Calculated properties

At the DFT (r2SCAN) level, CaPtCuGa2 (#119) shows a Drude plasma energy ħΩ_p of 6.08 eV, an RMS Fermi velocity of 7.45 ×10⁵ m/s, a resistivity–mean free path product (ρλ) of 10.5 ×10⁻¹⁶ Ω m², a minimum plasma energy ħω_p of 5.41 eV, a ħω_p (max) of 6.39 eV and a ρλ product along the best axis of 9.39 ×10⁻¹⁶ Ω m².